Ti4N5 [I4/m], spin-orbit: if heavy
functional: anisotropic Eliashberg theory in r²SCAN
Tc (anisotropic Eliashberg, r2SCAN, any SOC correction included): 15.7 K

BaPbFeNbO6 [Aem2]
functional: r²SCAN+U, at 0 K, by one route
spontaneous polarization Ps: 40.4 μC/cm2

AgIn5Se8 [P-42m]
functional: full matrix elements in PBEsol, on HSE06's bands
hole mobility calculated with full matrix elements: 4 cm² V⁻¹ s⁻¹

Mn2Ru(CN)6 [P-31m]
functional: r2SCAN meta-GGA
thermal-conductivity-weighted median phonon mean free path at 300 K from r2SCAN BTE calculations: 22.0 nm
four-phonon contribution to the total scattering rate of heat-carrying phonons at 300 K (BTE, r2SCAN): 34.0 %

Ta2Ge [P-62m]
functional: r2SCAN meta-GGA
atomic volume: 16.8 Å³ per atom

ScI3 [R-3c]
functional: r2SCAN meta-GGA
atomic volume: 37.5 Å³ per atom

KMg2Bi2 [I4/mmm]
functional: r²SCAN+rVV10
atomic volume: 31.7 Å³ per atom

K2LaAg(BO3)2 [P2_1/c]
functional: r2SCAN meta-GGA
mass density: 4.17 g/cc
energy above the lowest-energy combination of other phases: 50 meV per atom
E_coh: 5.57 eV per atom

K2SnNb3O9 [P3m1]
functional: r2SCAN meta-GGA
root-mean-square band velocity at EF: 5.05 10⁵ m/s

Sr3Sn2O5S2 [I4/mmm]
functional: r²SCAN+rVV10, averaged at 300 K
⟨mh*⟩: 1.21 m₀

In2GaAsS3 [P3m1]
functional: HSE06+D3
atomic volume: 22.8 Å³ per atom

Mn4Fe3Ga2 [P-1]
functional: r²SCAN+DMFT at 600 K with a fixed double counting
relative change in ρ at one-tenth of the assumed scattering rate: 1 %
S²σ (paramagnetic, DMFT, T = 600 K): 0.0 μW/(cm K²)
paramagnetic DMFT electronic thermal conductivity at 600 K: 9.6 W/(m K)

ordered W0.5Mo0.5Te2 [P-6m2], (10-14) surface plane
functional: r²SCAN+rVV10
remark: may be polar
surface energy σ: 0.75 J/m²

Ru2NbIn [Fm-3m], temperature: 300
functional: Boltzmann equation in r²SCAN+rVV10
r2SCAN BTE mode-averaged phonon linewidth normalized by frequency at 300 K: 0.32 %
relative coherence contribution to the lattice thermal conductivity at 300 K (BTE, r2SCAN): 0.99 %

W5O12F2 [Cmmm]
functional: r2SCAN meta-GGA
remark: the magnetic order is undecided
magnetic moment: 0.11 μB per atom

Sc3HfTc2Al2 [Pn-3m]
functional: r2SCAN meta-GGA
E_form: -0.43 eV per atom